GaSb (gallium(III) antimonide) (space group F-43m) (under (110)[001] shear, all other stress components relaxed) was studied in DFT-r2SCAN, where its bond distance r_Ga–Sb (bond with the largest elongation, shear strain 17.5%) equals 2.786 Å, its bond distance r_Ga–Sb (bond with the largest elongation, shear strain 21%) equals 2.821 Å, its bond distance r_Ga–Sb (bond with the largest elongation, shear strain 24.5%) equals 2.857 Å, its bond distance r_Ga–Sb (bond with the largest elongation, shear strain 28%) equals 2.895 Å, its bond distance r_Ga–Sb (bond with the largest elongation, shear strain 29.5%) equals 2.912 Å and its bond distance r_Ga–Sb (bond with the largest elongation, shear strain 31.5%) equals 2.930 Å.